Calculated properties

According to r2SCAN, the Σ7 (321)[-111] symmetric tilt grain boundary in CsCl-type RhAl (remark: not checked against measurements) has a separation energy of 3.21 J/m2.

At the ωB97M-V//ωB97X-D3(BJ) level, gaseous AlH3(NMe3) (name: trihydrido(trimethylamine)aluminium) shows a H 1s contribution to the hole orbital after ionisation without geometry relaxation of 70 %, an Al 3p contribution to the hole orbital after ionisation without geometry relaxation of 25 % and an RMS radius of the orbital vacated by vertical ionization of 1.8 Å.

At the r2SCAN+rVV10 level, Mg/Ta co-doped zinc-blende AlN (16.7% Mg and 8.33% Ta, as fractions of cation sites) (fully relaxed, single Al36Mg8Ta4N48 SQS) shows a V per cation of 22.17 Å^3.

According to r2SCAN, Si_Al in theta-Al2O3 (space group #12) (most favourable atomic arrangement for each defect charge) (remark: not checked against measurements) has a lowest principal value of the defect elastic dipole, q = +1, Fermi energy at the valence-band maximum (expansion positive) of -4.5 eV, an intermediate principal double-force moment of the defect (elastic dipole, positive = expansive), charge +1, Fermi level at the top of the valence band of -2.4 eV and an elastic dipole tensor, max. principal value (q = +1, EF at VBM, > 0 for expansion) of -0.6 eV.

At the r2SCAN+rVV10 level, a ferroelectric o-phase (Pca21) Hf0.5Zr0.5O2 (111) layer between two grounded Ru (0001) contacts (6 cation planes thick, ordered alloy, hcp Ru strained to fit the film, abrupt single-domain model, polarization counted from cubic fluorite, with 1/2 F added for each outermost cation at its top interface, polarized away from the top interface, at the interface that the polarization points toward) (remark: not checked against measurements) shows a d(outermost film cations–first electrode plane) of 2.80 Å, an interface-plane rumpling on the electrode side of 0.16 Å, a QTAIM charge per unit area on the closer half of the electrode of -0.78 e/nm², an average Bader charge of the film's outermost O atoms of -1.27 e and a maximum height of the film's O atoms above its outermost cation plane of 0.79 Å.

At the r2SCAN on r2SCAN+rVV10 geometries level, tantalum-doped 2H-MoSe2 (P63/mmc) at a doping level of 5.0×10²⁰ atoms/cm³ (3.12% Mo-site substitution) (periodically doped layered bulk, dopants neutral, r2SCAN+rVV10 cell kept as before doping) (remark: not checked against measurements) shows a change in the hole Fermi energy due to spin-orbit coupling (measured down from the valence band edge, rigid-band undoped host, same hole count) of 0.002 eV.

At the transition-state theory on ωB97M-V//r2SCAN+rVV10 level, the reaction C4H10O3P* + H2 → BuPO3H2 + H* at a full inhibitor layer of butylphosphonic acid (bound by BuPO3H2 + OH* → PC4H10O3* + H2O; 4.7 per nm²) on amorphous Ta2O5 surface with an OH density of 4.7 nm⁻² (10 Pa gas pressure, 1.27 nm² cell) (remark: r2SCAN+rVV10 missed its lab check on layers' densities and losses; one patch of a glass that a learned potential made; the loss may only thin the layer; the reference surface relaxed to a lower form; the slab has a lower form) shows a log10(net TOF / s⁻¹) at 150 °C, without competing reactions of -22.8, a log10(net TOF / s⁻¹) at 250 °C, without competing reactions of -16.3, a log10(net TOF / s⁻¹) at 350 °C, without competing reactions of -12.0 and a log10(net TOF / s⁻¹) at 450 °C, without competing reactions of -8.8.

According to HSE06-D3(BJ)//r2SCAN+rVV10, the reaction SiH3Me → SiH2Me* + H* (opening one of the surface's Si-Si bonds; SiH3Me = methylsilane) on Si(110), with one H on each top Si atom (1.25 nm² cell) (remark: r2SCAN+rVV10 missed its lab check on barriers) has a reaction barrier from the adsorbed state of 2.56 eV and an energy of the transition state with respect to the separated reactants of 2.28 eV.

At the r2SCAN on HSE06 geometries level, O on N's site next to interstitial F in wurtzite GaN (space group P63mc) (charge +1, spin 1/2, about C1 symmetry, nucleus: Ga with 4 N at 1.94 to 1.95 Å, 1.95 Å from the atom with the most spin) (remark: this charge is never the stable one) shows a ⁶⁹Ga quadrupolar coupling constant CQ of 15.8 MHz and a net spin within the atom's Voronoi cell of -0.008 electrons.

According to RPBE//rev-vdW-DF2, the reaction MoCp2* → Mo(Cp)* + (Cp)* on Si-terminated Mo3Si(110) (remark: the top lies below the separated reactants or products) has a reaction barrier measured from the adsorbed reactant of -0.10 eV.

At the ωB97X-D3(BJ) level, gaseous AuBr (name: gold monobromide) shows a R_Au–Br of 2.351 Å.

According to RPBE at r2SCAN's lattice, the (v_In–N_O) defect complex in bixbyite In2O3 (space group #206) (charge +2, C1 symmetry, local vibrational mode: the highest of 3 found about its light atoms) (remark: its lab check passed, but had no case like this; the defect has a further local mode, which wasn't calculated) has a harmonic vibrational wavenumber of 1276 cm⁻¹.

At the B2GP-PLYP-D3(BJ)//ωB97X-D3(BJ) level, the dissociative (e,2e) reaction of gas-phase CF3CH2OCF2CHF2 leading to neutral CHF2CF2O and structurally rearranged CF3CH2⁺ (parent molecule: 1,1,2,2-tetrafluoroethyl 2,2,2-trifluoroethyl ether) (remark: this method's mean absolute error is over its lab check's limit) shows a thermochemical threshold at 0 K of 12.87 eV.

At the scalar-relativistic r2SCAN level, an isolated neutral In–Hg atom pair (lowest-energy electronic solution found) shows an energy difference ΔE between the second-lowest and lowest electronic configurations found at a separation of 1.5 Å of 0.15 eV, an energy difference ΔE between the second-lowest and lowest electronic configurations found at a separation of 1.6 Å of 0.57 eV, an energy difference ΔE between the second-lowest and lowest electronic configurations found at a separation of 2.4 Å of 0.86 eV, an energy difference ΔE between the second-lowest and lowest electronic configurations found at a separation of 2.6 Å of 0.62 eV and an energy difference ΔE between the second-lowest and lowest electronic configurations found at a separation of 2.8 Å of 0.43 eV.

At the r2SCAN+rVV10 with PBEsol's Born charges and ε∞ level, rutile-phase TiO2 containing 2 Al in place of Ti and 1 vacant O site per 8 formula units (film orientation: (110), biaxial strain: +1%, space group: Cm, configuration: lowest in energy found, axes: ideal rutile with a ≤ b, conditions: single domain, 0 K, fixed strain) (remark: this method missed its lab check; r2SCAN+rVV10 missed a lab check of how strain shifts anatase's soft mode; undoped rutile TiO2 comes out much too soft) shows a field-induced polarization perpendicular to the film at 1 MV/cm, for the softer field polarity of 3.39 μC/cm2 and a stored energy density U (E = 1 MV/cm, out of plane, softer polarity) of 1.77 J/cm³.

According to optB88-vdW//r2SCAN+rVV10, a full inhibitor layer of chlorotrimethylsilane (bound by SiMe3Cl → SiC3H9* + Cl*) on bare Mo(110) surface (in-plane cell area 1.54 nm², areal density of 2.0 molecules/nm²) (remark: r2SCAN+rVV10 missed its lab check on layers' densities and losses; its electronic state is in doubt) has an average ΔE of reaction per molecule of -2.31 eV and a reaction energy of re-inserting the least stable molecule into the layer of -2.34 eV.